| Crystal | Space group | Functional | Theoretical TB-mBJ direct–fundamental bandgap difference ΔE_g [eV] |
|---|---|---|---|
| MgNa₃SbTe | #129 | mBJ | 0.00 |
| vacancy-ordered double perovskite SnCs₂Cl₆ | - | mBJ | 0.00 |